Computed values

formula & space group & case & functional & remark & radial force constant k$_r$ between Te and each of its 4 nearest In neighbours [eV/Å²] \\
\hline
zinc-blende InAs & F-43m & Te on As's site, charge +1 & r2SCAN & the host's gap nearly or wholly closes in this functional & 3.2 \\